Simulation summary

Compound & Symmetry & expt. & Functional & Remark & Result \\
\hline
Fe2BiSbO8 & Immm & - & HSE06 hybrid DFT & not the ground state & G_VRH 93.65 GPa; polycrystalline Young's modulus (Hill) 242.0 GPa; highest zone-center phonon frequency of the computed cell 749.6 1/cm; maximum atom-resolved spin moment 4.215 Bohr magnetons; Poisson's ratio (Hill) 0.292; aggregate compressional wave velocity VP 6.814 km s⁻¹ \\
LuScGe2O7 & C2 & - & MACE-MPA-0+D3(BJ) (machine-learned potential) & - & G_VRH 48.77 GPa; polycrystalline Young's modulus (Hill) 131.4 GPa; Poisson's ratio (Hill) 0.347; aggregate compressional wave velocity VP 6.125 km s⁻¹; S-wave velocity of the polycrystalline material 2.966 km s⁻¹; Debye temperature from elastic constants 422.1 K \\
WRuCu2 & Amm2 & - & PET-OMat-S (machine-learned potential) & - & G_VRH 79.96 GPa; polycrystalline Young's modulus (Hill) 213.7 GPa; Poisson's ratio (Hill) 0.336; aggregate compressional wave velocity VP 5.052 km s⁻¹; S-wave velocity of the polycrystalline material 2.509 km s⁻¹; Debye temperature from elastic constants 352.4 K \\
Zn2SiO4 & Pbam & Zn2SiO4 (willemite, R-3): Debye temperature = 815 K (298 K, calorimetric, effective value from heat capacity at room temperature) & PET-MAD-S 1.6+D3(BJ) (machine-learned potential) & - & G_VRH 78.67 GPa; polycrystalline Young's modulus (Hill) 207.3 GPa; Poisson's ratio (Hill) 0.317; aggregate compressional wave velocity VP 7.069 km s⁻¹; S-wave velocity of the polycrystalline material 3.657 km s⁻¹; Debye temperature from elastic constants 586.2 K \\
Zr3VC2N2 & P-6m2 & - & PET-OMAD-S (machine-learned potential) & - & G_VRH 142.5 GPa; polycrystalline Young's modulus (Hill) 357.3 GPa; c11 433.5 GPa; c12 127.1 GPa; c13 163.3 GPa; c33 401.5 GPa \\
V5Si & Cmmm & - & PET-MAD-S 1.6 (machine-learned potential) & - & G_VRH 64.57 GPa; polycrystalline Young's modulus (Hill) 172.5 GPa; Poisson's ratio (Hill) 0.336; aggregate compressional wave velocity VP 6.629 km s⁻¹; S-wave velocity of the polycrystalline material 3.296 km s⁻¹; Debye temperature from elastic constants 466.3 K \\
Al3PAsSb & Cm & - & PET-OMat-S (machine-learned potential) & - & G_VRH 37.08 GPa; polycrystalline Young's modulus (Hill) 93.31 GPa; Poisson's ratio (Hill) 0.258; HV (empirical estimate) 5.600 GPa; aggregate compressional wave velocity VP 5.720 km s⁻¹; S-wave velocity of the polycrystalline material 3.266 km s⁻¹ \\
RbLiZnSe2 & I-4m2 & - & GGA-PBEsol & - & G_VRH 17.85 GPa; polycrystalline Young's modulus (Hill) 44.29 GPa; c11 68.62 GPa; c12 9.32 GPa; c13 15.01 GPa \\